DFT results

crystal	case	theory	remark	result
surface reaction SiClN(C(CH3)(NCH3))(CH3)(ads) → Me-amd(ads) + SiCl(ads) on RhSi(011) (MnP structure, Si termination, b < a < c)	Me-amd: N,N'-dimethylacetamidinate	harmonic transition-state theory on rev-vdW-DF2	this method missed its lab check on barriers	log10(k_f/s⁻¹) at 200 °C 6.3; log10(k_f/s⁻¹) at 300 °C 7.5; log10(k_f/s⁻¹) at 400 °C 8.3
a-Al2O3 with a surface OH coverage of 7.2 per nm²	reaction SiMe3Cl → SiC3H9* + Cl* (SiMe3Cl = chlorotrimethylsilane), lateral cell area 1.11 nm², under 10 Pa of gas	transition-state theory on optB88-vdW//r2SCAN+rVV10	r2SCAN+rVV10 missed its lab check on sticking probabilities; one patch of a glass that a learned potential made; the slab has a lower form; with estimated vibrations	log10 of the rate constant from the adsorbed state in s⁻¹ at 250 °C 2.9